Calculated properties

Calculations on Sn$_{2}$Zn$_{3}$As$_{2}$O$_{2}$ in I4/mmm with SevenNet-0 (machine-learned potential) yield a formation energy per atom of -0.51 eV atom⁻¹.